First-principles data

LaCrAsS (space group #129); HSE03; net moment: 0.00 μB per atom
MnCoNi2 (space group Pmm2); DFT-PBEsol (remark: doubtful); net moment: 1.09 μB per atom
Zn2Mn3SbO8 (space group #186); PBE+U; net moment: 0.00 μB per atom
FeCdIn8 (space group #21), +5.4% shear strain between [010] and [100]; DFT-PBEsol; net moment: 0.17 μB per atom
CoNiGeSi (space group #99), on the lattice of PtNiGeSi; WC; net moment: 0.07 μB per atom
manganese silicon nitride (space group #8), -3% uniaxial strain along [001]; DFT-PBEsol; net moment: 0.00 μB per atom
SrNdV2O5 (space group #123); DFT-HSE06 (remark: doubtful); net moment: 0.89 μB per atom
Fe2CoNi (space group #51), +2% biaxial strain in the (010) plane; DFT-PBEsol; net moment: 1.81 μB per atom